r²SCAN+rVV10 gives Pb3O4 (P21/c) a mean Pb–neighbor distance (3 nearest neighbors) of 2.192 Å.